MgLa3Ce3Sn in P-4m2; PBEsol+SOC (remark: doubtful: the cell and its end members may not have kept one structure); energy of mixing from MgLa6Sn and MgCe6Sn in the P4/mmm structure 46.78 meV/atom